near-interfacial N_Ge defect with H incorporated in GeO₂-on-Ge(001), 4.0 Å into the Ge from interface 1; TASK (remark: one site in one model; shallow levels aren't counted); q(E_F = E_VBM), Ge: 0.00 e; defect charge state with the Fermi level at the Ge conduction band edge: -2 e